Calculated properties

* rhombohedral Sr4IrO6 in R-3c: MS0 largest spin moment on one atom 0.620 μB
* tetragonal NiCu2Al4 in I4/mmm: r²SCAN lattice constant a 5.743 Å, lattice constant c 5.865 Å
* Sc2CF2 in P-3m1: LDA mean electron mass 0.60 m_e
* tetragonal BaAg2BSe4 in I-42m, C on the B site, 1 in every 4 substituted: GGA-PBEsol substitution energy 2.39 eV
* rhombohedral Ti4NbCN4 in R3m, neutral missing N atom (site 2 of 4), 40 atoms per supercell: HISS density of states within about 0.4 eV of the Fermi level 0.298 states/eV per atom
* tetragonal MnCo5Zn2 in I4/mmm: PBEsol+DMFT calculated band gap 0.00 eV
* orthorhombic caesium calcium iodide in Cmcm, Se on the I site (5-fold site), 1 in every 18 substituted: BEEF-vdW net spin moment of the cell 1.002 μB, largest spin moment on one atom 0.489 μB
* La5Co2Te in Fmmm, Ni substituting for Co, 1 in 8: HSE density of states within about 0.4 eV of the Fermi level 0.668 states/eV per atom